Formula & Symmetry & Case & Theory & Remark & Result \\
\hline
1T-NbSe$_2$ & P$\bar{3}$m1 & +1.5% uniaxial strain along [1-100] & r²SCAN+D3(BJ) & - & average DOS within approximately ±0.2 eV of the Fermi level 0.616 states/eV per atom; average Fermi velocity 4.431 10⁵ m/s; strain energy 1.535 meV per atom; uniaxial tensile stress (negative in compression) 1.763 GPa \\
AgInGa$_4$Te$_4$Se$_4$ & P$\bar{4}$2m & - & DFT (LDA) & doubtful: the gap is so narrow that the bands may be inverted & directionally averaged hole effective mass (harmonic mean) 0.118 mₑ \\